bare Cu(100), (dimethylamino)trimethylsilane adsorbed, 1.01 nm² cell, gas at 10 Pa; transition-state theory on optB88-vdW//r²SCAN+rVV10 (remark: not checked against measurements); log10 θeq of the intact molecule at 250 °C, neglecting reactions -5.6
aqueous conversion of [Ti(C6H6NO6)(OH)(H2O)] (octahedral, singlet, ligand bound by 1 amine N and 3 carboxyl O) to [Ti(C6H7NO6)(OH)2] (octahedral, singlet, ligand bound by 1 amine N and 3 carboxyl O, protonated at carboxyl O), balanced by liquid water; ligand, in any protonation state: nitrilotriacetate; ωB97M-V/SMD//B3LYP-D4 with 12 explicit outer waters and a learned potential's vibrations (remark: not checked against measurements; unsure by about 10 kJ/mol); standard Gibbs energy change at 25 °C 11.0 kJ/mol
single Re adatom on free-standing monolayer h-BN with an H-terminated six-atom ring vacancy (6 rim atoms, one H each), at the first-order saddle point of the penetration path; r²SCAN+rVV10 (remark: the path didn't fully converge); energy penalty for distorting the sheet 3.45 eV
surface-bound N(CH₃)₂ on the mixed Hf/N-terminated (100) plane of HfN, in-plane cell area 1.03 nm²; r²SCAN+rVV10//rev-vdW-DF2 (remark: not checked against measurements; the program warned about an electronic state); mean formation energy per adsorbate at 1.0 per nm², referenced to CH₄(g), NH₃(g) and H₂(g) 0.60 eV; mean formation energy per adsorbate at 1.9 per nm², referenced to CH₄(g), NH₃(g) and H₂(g) 0.55 eV; mean formation energy per adsorbate at 2.9 per nm², referenced to CH₄(g), NH₃(g) and H₂(g) 0.51 eV; mean formation energy per adsorbate at 3.9 per nm², referenced to CH₄(g), NH₃(g) and H₂(g) 0.49 eV; mean formation energy per adsorbate at 4.9 per nm², referenced to CH₄(g), NH₃(g) and H₂(g) 0.51 eV; mean formation energy per adsorbate at 5.8 per nm², referenced to CH₄(g), NH₃(g) and H₂(g) 0.82 eV